bare Ru(0001) vs. methylated a-SiO2 as a SiOCH model (2.8 nm⁻² Si-CH3, 1.4 nm⁻² OH), initial uptake of (2,4-dimethylpentadienyl)(ethylcyclopentadienyl)ruthenium after the inhibitor aniline (100 Pa; a full layer wherever it stays), precursor at 10 Pa by transition-state theory on optB88-vdW//r2SCAN+rVV10 (no better than guessing on published processes) (remark: r2SCAN+rVV10 missed its lab check on sticking probabilities; first steps on ideal surfaces, not a film's selectivity; one patch of a glass that a learned potential made; the slab may have a lower form; this approach missed its lab check on selectivity; uptake on Ru(0001) may be too high; uptake on SiOCH is rough) -> orders of magnitude by which uptake on Ru(0001) is faster than on SiOCH at 250 °C 7.7, orders of magnitude by which uptake on Ru(0001) is faster than on SiOCH at 350 °C 6.6